cubic CoCa3O in No. 221
functional: r2SCAN+rVV10
volume: 21.3 Å³ per atom

Cd2Hg5S7 in R3m
functional: LDA
remark: doubtful: it includes the strain energy of another functional's geometry
energy of formation: -0.43 eV per atom

BiCrCl6 in C2, on the lattice of BiCrBr6
functional: MGGAC
calculated band gap: 2.60 eV

La2FeNiO6 in R-3
functional: PET-OMat-S (machine-learned potential)
elastic constant C44: 64.68 GPa
Poisson's ratio (Hill average): 0.303
longitudinal speed of sound in a polycrystal: 5.924 km/s
transverse speed of sound in a polycrystal: 3.151 km/s
elastic Debye temperature: 456.9 K

Tl2Ga2Se3S in Fmm2
functional: HSE06
calculated smallest direct gap: 1.090 eV

tetragonal MnRb3Cl5 in No. 140
functional: PET-OMat-S (machine-learned potential)
remark: without LO-TO splitting
top optical phonon: 299 cm⁻¹

Sr2CaNAs in P4/mmm
functional: LDA
volume: 23.3 Å³ per atom

rhombohedral Li4BaSb2 in No. 166, +2.25% shear strain between [0001] and [11-20]
functional: PBEsol
calculated smallest direct gap: 1.077 eV

NbWTe4 in Cm
functional: rev-vdW-DF2
energy of formation: -0.24 eV per atom

orthorhombic FeMn3Nb4 in No. 47, -1.6% biaxial strain in the (010) plane
functional: PBEsol
net moment: 0.08 μB per atom

monoclinic Te2PtS6 in No. 12, -0.75% uniaxial strain along [010]
functional: optPBE-vdW
volume: 24.6 Å³ per atom

trigonal Pd3Sb2S8 in No. 164
functional: r2SCAN+D3(BJ)
energy of formation: -0.26 eV per atom